First-principles data

polar orthorhombic (Pca21) ZrO2 with Mg on 6.25% of the cation sites and compensating vacancies on 3.12% of the O sites, (111) film at 0% biaxial strain, one quasi-random Zr30Mg2O62 cell, uniform polarization reversal through the tetragonal structure by DFT (PBEsol) (remark: not checked against measurements; the tetragonal structure is distorted) -> ΔEsw (switching barrier) 14.2 meV per formula unit, ΔE(reversed − initial), same dopant site occupancy 0.8 meV per formula unit, spontaneous polarization Ps (half the switched charge along c) 45.1 μC/cm2
HfO₂:Gd (Pca2₁, 12.5% cation-site substitution, 3.12% of O sites vacant for charge balance), (111) film with εxx = εyy = 0% in the film plane, one Hf₂₈Gd₄O₆₂ SQS supercell, homogeneous reversal, former spacer layers carrying the polarization afterwards and former polar layers acting as spacers by DFT (PBEsol) (remark: not checked against measurements) -> ΔEsw (switching barrier) 48.2 meV per formula unit, ΔE(reversed − initial), same dopant site occupancy 44.2 meV per formula unit, spontaneous polarization Ps (half the switched charge along c) 42.6 μC/cm2
polar orthorhombic (Pca21) HfO2 with Y on 6.25% of the cation sites and Nb on 6.25% of the cation sites, (001) film at +2% biaxial strain, one quasi-random Hf28Y2Nb2O64 cell, lowest unconstrained path found for polarization reversal in 32 formula units by HSE06 on r²SCAN+rVV10 geometries (remark: not checked against measurements; the path passes a structure below both polar states; its saddle is one of uniform reversal) -> ΔEsw (switching barrier) 2.2 meV per formula unit
wurtzite GaN with In on 8.33% of the cation sites, (0001) film at +3% biaxial strain, one quasi-random Ga44In4N48 cell, uniform polarization reversal through the layered hexagonal structure by DFT-LDA (remark: not checked against measurements) -> ΔEsw (switching barrier) 425.0 meV per formula unit, ΔE(reversed − initial), same dopant site occupancy 0.0 meV per formula unit, spontaneous polarization Ps (half the switched charge along c) 122.6 μC/cm2
wurtzite-structure AlN containing 12.5 at.% lithium and 25 at.% silicon relative to total cations, fully relaxed, one Al₃₀Si₁₂Li₆N₄₈ SQS, uniform switching through the layered hexagonal (P6_3/mmc) structure by r2SCAN meta-GGA (remark: not checked against measurements) -> ΔEsw (switching barrier) 238.7 meV per formula unit, ΔE(reversed − initial), same dopant site occupancy 0.2 meV per formula unit, spontaneous polarization Ps (half the switched charge along c) 139.6 μC/cm2
polar orthorhombic (Pca21) HfO2 with Ba on 6.25% of the cation sites and Nb on 12.5% of the cation sites, stress-free, one quasi-random Hf26Nb4Ba2O64 cell, uniform polarization reversal with oxygen crossing the cation planes, through Pbcm by DFT-LDA (remark: not checked against measurements) -> ΔEsw (switching barrier) 92.8 meV per formula unit, ΔE(reversed − initial), same dopant site occupancy 2.5 meV per formula unit, spontaneous polarization Ps (half the switched charge along c) 62.9 μC/cm2
Hf₀.₅Zr₀.₅O₂:Sc (Pca2₁, 12.5% cation-site substitution, 3.12% of O sites vacant for charge balance), (111) film with εxx = εyy = 0% in the film plane, one Hf₁₄Zr₁₄Sc₄O₆₂ SQS supercell, homogeneous reversal, former spacer layers carrying the polarization afterwards and former polar layers acting as spacers by HSE06 on r²SCAN+rVV10 geometries (remark: not checked against measurements) -> ΔEsw (switching barrier) 37.8 meV per formula unit
polar Pca2₁ Hf₀.₅Zr₀.₅O₂ with cation-site fractions of 3.12% Al and 3.12% P, zero pressure, single Hf₁₅Zr₁₅AlPO₆₄ SQS realization, uniform (no nucleation or domain walls) switching via Pbcm with through-plane O displacement past the cations by DFT (PBEsol) (remark: not checked against measurements) -> ΔEsw (switching barrier) 156.8 meV per formula unit, ΔE(reversed − initial), same dopant site occupancy -11.6 meV per formula unit, spontaneous polarization Ps (half the switched charge along c) 75.7 μC/cm2
wurtzite-structure Al₀.₆₇Sc₀.₃₃N containing 2.08 at.% calcium and 2.08 at.% titanium relative to total cations, fully relaxed, one Al₃₀Sc₁₆TiCaN₄₈ SQS, uniform switching through the layered hexagonal (P6_3/mmc) structure by DFT-LDA (remark: not checked against measurements) -> ΔEsw (switching barrier) 43.4 meV per formula unit, ΔE(reversed − initial), same dopant site occupancy 9.9 meV per formula unit, spontaneous polarization Ps (half the switched charge along c) 105.3 μC/cm2
Hf₀.₅Zr₀.₅O₂:Ca (Pca2₁, 6.25% cation-site substitution, 3.12% of O sites vacant for charge balance), (001) film, -2% biaxial strain, Hf₁₅Zr₁₅Ca₂O₆₂ SQS cell, homogeneous polarization switching via Pbcm with O crossing the cation planes by HSE06 on r²SCAN+rVV10 geometries (remark: not checked against measurements) -> ΔEsw (switching barrier) 146.4 meV per formula unit
wurtzite AlN with Ga on 4.17% of the cation sites and La on 4.17% of the cation sites, stress-free, one quasi-random Al44Ga2La2N48 cell, uniform polarization reversal through the layered hexagonal structure by DFT (PBEsol) (remark: not checked against measurements) -> ΔEsw (switching barrier) 233.6 meV per formula unit, ΔE(reversed − initial), same dopant site occupancy 1.1 meV per formula unit, spontaneous polarization Ps (half the switched charge along c) 130.3 μC/cm2
wurtzite-structure AlN containing 8.33 at.% zinc and 8.33 at.% zirconium relative to total cations, (0001) film, +2% biaxial strain, Al₄₀Zn₄Zr₄N₄₈ SQS cell, homogeneous polarization switching via the h-BN-like structure by r2SCAN meta-GGA (remark: not checked against measurements) -> ΔEsw (switching barrier) 237.4 meV per formula unit, ΔE(reversed − initial), same dopant site occupancy -1.1 meV per formula unit, spontaneous polarization Ps (half the switched charge along c) 115.1 μC/cm2
Zr-doped wurtzite AlN with Zr on 6.25% of cation sites and charge-compensating vacancies on 2.08% of cation sites, (0001) film, equibiaxial strain +1%, one SQS realization (Al₄₄Zr₃N₄₈), lowest unconstrained path found for polarization switching in 48 f.u. by r²SCAN+rVV10 (remark: not checked against measurements) -> ΔEsw (switching barrier) 75.3 meV per formula unit
polar orthorhombic (Pca21) ZrO2 with Ca on 6.25% of the cation sites and Nb on 12.5% of the cation sites, stress-free, one quasi-random Zr26Nb4Ca2O64 cell, uniform polarization reversal with oxygen crossing the cation planes, through Pbcm by r²SCAN+rVV10 (remark: not checked against measurements) -> ΔEsw (switching barrier) 122.1 meV per formula unit, ΔE(reversed − initial), same dopant site occupancy 3.6 meV per formula unit, spontaneous polarization Ps (half the switched charge along c) 68.3 μC/cm2
polar o-HfO₂ co-doped with cation-site Gd (6.25%) and anion-site F (3.12%), stress-free cell, one SQS of composition Hf₃₀Gd₂O₆₂F₂, uniform +P to -P reversal, polar ↔ spacer layers by r²SCAN+rVV10 (remark: not checked against measurements; another path to the same state is lower) -> ΔEsw (switching barrier) 94.8 meV per formula unit
polar orthorhombic (Pca21) HfO2 with La on 6.25% of the cation sites and H on 3.12% of the anion sites, stress-free, one quasi-random Hf30La2O62H2 cell, uniform polarization reversal through the tetragonal structure by DFT (PBEsol) (remark: not checked against measurements; the tetragonal structure is distorted) -> ΔEsw (switching barrier) 78.4 meV per formula unit, ΔE(reversed − initial), same dopant site occupancy 36.9 meV per formula unit, spontaneous polarization Ps (half the switched charge along c) 48.8 μC/cm2
polar Pca2₁ HfO₂ with cation-site fractions of 3.12% Sr and 6.25% Nb, zero pressure, single Hf₂₉Nb₂SrO₆₄ SQS realization, uniform (no nucleation or domain walls) switching via Pbcm with through-plane O displacement past the cations by DFT (PBEsol) (remark: not checked against measurements) -> ΔEsw (switching barrier) 153.0 meV per formula unit, ΔE(reversed − initial), same dopant site occupancy -1.0 meV per formula unit, spontaneous polarization Ps (half the switched charge along c) 67.4 μC/cm2
wurtzite-type ZnS with cadmium substituted on 41.7% of the cation sites, zero stress, one Zn₂₈Cd₂₀S₄₈ SQS supercell, best unconstrained minimum-energy path found for switching 48 f.u. by DFT (PBEsol) (remark: not checked against measurements) -> ΔEsw (switching barrier) 70.5 meV per formula unit
wurtzite-structure ZnO containing 16.7 at.% sodium and 16.7 at.% indium relative to total cations, fully relaxed, one Zn₃₂Na₈In₈O₄₈ SQS, uniform switching through the layered hexagonal (P6_3/mmc) structure by DFT-LDA (remark: not checked against measurements) -> ΔEsw (switching barrier) 39.0 meV per formula unit, ΔE(reversed − initial), same dopant site occupancy -5.6 meV per formula unit
hexagonal wurtzite AlN with 8.33% anion-site As doping, stress-free conditions, Al₄₈N₄₄As₄ computational cell, 48 formula units reversing polarization by the lowest-barrier unconstrained path located by r2SCAN meta-GGA (remark: not checked against measurements) -> ΔEsw (switching barrier) 80.8 meV per formula unit
wurtzite-structure AlN containing 8.33 at.% magnesium and 8.33 at.% titanium relative to total cations, (0001) film, equibiaxial strain -1%, one SQS realization (Al₄₀Mg₄Ti₄N₄₈), lowest unconstrained path found for polarization switching in 48 f.u. by r2SCAN meta-GGA (remark: not checked against measurements) -> ΔEsw (switching barrier) 79.9 meV per formula unit
polar Pca2₁ ZrO₂ with cation-site fractions of 3.12% Mg and 3.12% Mo, zero stress, one Zr₃₀MgMoO₆₄ SQS supercell, best unconstrained minimum-energy path found for switching 32 f.u. by r²SCAN+rVV10 (remark: not checked against measurements) -> ΔEsw (switching barrier) 21.3 meV per formula unit
HfO₂:La (Pca2₁, 6.25% cation-site substitution, 1.56% of O sites vacant for charge balance), (001) film, +2% biaxial strain, Hf₃₀La₂O₆₃ SQS cell, homogeneous polarization switching via Pbcm with O crossing the cation planes by DFT-LDA (remark: not checked against measurements) -> ΔEsw (switching barrier) 150.2 meV per formula unit, ΔE(reversed − initial), same dopant site occupancy 6.0 meV per formula unit, spontaneous polarization Ps (half the switched charge along c) 67.6 μC/cm2
polar Pca2₁ ZrO₂ with cation-site fractions of 6.25% Mg and 12.5% Ta, zero pressure, single Zr₂₆Ta₄Mg₂O₆₄ SQS realization, uniform (no nucleation or domain walls) switching via Pbcm with through-plane O displacement past the cations by HSE06 on r²SCAN+rVV10 geometries (remark: not checked against measurements) -> ΔEsw (switching barrier) 169.4 meV per formula unit
polar orthorhombic (Pca21) HfO2 with N on 3.12% of the anion sites and compensating vacancies on 1.56% of the O sites, (001) film at -2% biaxial strain, Hf32O61N2 cell, lowest unconstrained path found for polarization reversal in 32 formula units by r²SCAN+rVV10 (remark: not checked against measurements; the path passes a structure below both polar states) -> ΔEsw (switching barrier) 42.6 meV per formula unit
polar orthorhombic Hf₀.₅Zr₀.₅O₂ with Ce substituting for 12.5% of the cations, (001) film, equibiaxial strain -2%, one SQS realization (Hf₁₄Zr₁₄Ce₄O₆₄), lowest unconstrained path found for polarization switching in 32 f.u. by DFT-LDA (remark: not checked against measurements) -> ΔEsw (switching barrier) 18.5 meV per formula unit
polar Pca2₁ HfO₂ with cation-site fractions of 6.25% Mg and 6.25% W, zero stress, single Hf₂₈Mg₂W₂O₆₄ SQS, homogeneous polarization switching via the tetragonal phase by DFT (PBEsol) (remark: not checked against measurements; the tetragonal structure is distorted) -> ΔEsw (switching barrier) 60.5 meV per formula unit, ΔE(reversed − initial), same dopant site occupancy -3.2 meV per formula unit, spontaneous polarization Ps (half the switched charge along c) 53.8 μC/cm2
polar o-HfO₂ co-doped with cation-site Sc (6.25%) and anion-site H (3.12%), zero pressure, single Hf₃₀Sc₂O₆₂H₂ SQS realization, uniform (no nucleation or domain walls) switching via Pbcm with through-plane O displacement past the cations by DFT (PBEsol) (remark: not checked against measurements) -> ΔEsw (switching barrier) 159.2 meV per formula unit, ΔE(reversed − initial), same dopant site occupancy -0.1 meV per formula unit, spontaneous polarization Ps (half the switched charge along c) 66.5 μC/cm2
polar orthorhombic (Pca21) HfO2 with uncompensated vacancies on 3.12% of the O sites, (001) film at +2% biaxial strain, Hf32O62 cell, lowest unconstrained path found for polarization reversal in 32 formula units by DFT (PBEsol) (remark: not checked against measurements; the path passes a structure below both polar states; the saddle is unconfirmed; its saddle is one of uniform reversal; a path that begins at a vacancy wasn't tried) -> ΔEsw (switching barrier) 30.3 meV per formula unit
polar orthorhombic (Pca21) HfO2 with Sr on 6.25% of the cation sites and Ta on 12.5% of the cation sites, stress-free, one quasi-random Hf26Ta4Sr2O64 cell, uniform polarization reversal through the tetragonal structure by DFT-LDA (remark: not checked against measurements) -> ΔEsw (switching barrier) 55.9 meV per formula unit, ΔE(reversed − initial), same dopant site occupancy -14.8 meV per formula unit, spontaneous polarization Ps (half the switched charge along c) 54.0 μC/cm2
polar orthorhombic (Pca21) ZrO2 with La on 3.12% of the cation sites and V on 3.12% of the cation sites, stress-free, one quasi-random Zr30LaVO64 cell, lowest unconstrained path found for polarization reversal in 32 formula units by DFT (PBEsol) (remark: not checked against measurements) -> ΔEsw (switching barrier) 13.2 meV per formula unit
Hf₀.₅Zr₀.₅O₂:Sr (Pca2₁, 6.25% cation-site substitution, 3.12% of O sites vacant for charge balance), (001) film with εxx = εyy = 0% in the film plane, one Hf₁₅Zr₁₅Sr₂O₆₂ SQS supercell, homogeneous reversal, former spacer layers carrying the polarization afterwards and former polar layers acting as spacers by r²SCAN+rVV10 (remark: not checked against measurements) -> ΔEsw (switching barrier) 61.9 meV per formula unit, ΔE(reversed − initial), same dopant site occupancy 53.8 meV per formula unit, spontaneous polarization Ps (half the switched charge along c) 41.3 μC/cm2